Computed values

r2SCAN gives MnNiS3 in R-3, rhombohedral a nearest-neighbour Mn–S distance of 2.30 Å and a nearest-neighbour Ni–S distance of 2.31 Å.

r2SCAN gives AgFeY2C in P4/mmm, tetragonal a nearest-neighbour Fe–C distance of 1.87 Å, a nearest-neighbour Y–C distance of 2.50 Å and a nearest-neighbour Y–Ag distance of 3.13 Å.